First-principles data

Formula & Symmetry & Theory & Result \\
\hline
TaNiPt$_2$ & I4/mmm & r2SCAN meta-GGA & signed spin polarisation of the current (majority +, minority −) 0.00 %; minimum plasma frequency over all directions 4.39 eV; maximum plasma frequency over all directions 4.91 eV; resistivity–mean free path product 13.2 10⁻¹⁶ Ω m²; best-axis ρλ product 11.1 10⁻¹⁶ Ω m²; resistivity scaling figure of merit ρ$_0$ × λ (worst axis) 14.6 10⁻¹⁶ Ω m² \\
GaAl7P8 & F-43m & r²SCAN+rVV10 & ΔE$_f$ -0.7 eV per atom \\
GaHf$_3$N$_2$ & P6$_3$/mmc & r2SCAN meta-GGA & intermediate principal plasma energy normalized to the largest 1; integrated solar absorptance A$_{sol}$ of an optically flat surface 40 %; light transmittance τ$_v$ of a layer of thickness 10 nm under daylight illumination 18 %; negative of the ratio of the real to the imaginary part of the permittivity at 633 nm 0.10; R(633 nm) 60 %; 633 nm reflectivity contrast between light polarizations 4 points \\
ScNb$_3$O$_9$ (11$\bar{1}$) & P2$_1$/m & r2SCAN meta-GGA & surface energy γ 0.7 J/m^2 \\
AcN & P63mc & AMSET without the carriers' screening of phonons (r²SCAN's bands fitted to HSE06's, with spin-orbit coupling) & hole mobility at 600 K (AMSET) 7 cm²/(V s); peak thermoelectric power factor (PF) for holes calculated with AMSET at 600 K 7.3 μW/(cm K²); S (AMSET, p = 10¹⁹ cm⁻³, T = 600 K) 439 μV K⁻¹; maximum p-type thermoelectric figure of merit at 600 K (assumed κ$_L$) 0.34; hole mobility μ$_h$ at 600 K along the second-highest-mobility axis (AMSET) 6 cm²/(V s); 1/τ$_{POP}$ (holes, pure crystal, 600 K) 187.1 per ps \\
Ni$_5$Ir & C2/m & r2SCAN meta-GGA & magnetic moment per atom 0.8 μ_B/atom \\
CuAlTeSe & Cc & an optimally tuned hybrid (PBE-based, with a spin-orbit correction) & theoretical E$_g$^dir − E$_g$ (optimally tuned hybrid) 0.00 eV \\
MgGa2SnN4 & I-42m & HSE06 hybrid DFT & theoretical E$_g$^dir 2.40 eV; theoretical band gap in the presence of spin-orbit coupling 2.40 eV \\
Y$_8$P$_3$S$_4$ & C2/m & r2SCAN meta-GGA & magnetic moment per atom 0.0 μ_B/atom \\
Ag$_3$Sb (100) & Pmmn & r2SCAN meta-GGA & work function φ 4.3 eV \\
orthorhombic copper zinc silicon sulfide & - & HSE06 hybrid DFT & magnetic moment per atom 0.0 μ_B/atom \\
RaTa$_8$O$_{14}$ & Pbam & perturbation theory (r²SCAN) & ε$_∞$ (AMSET input) 8.7 \\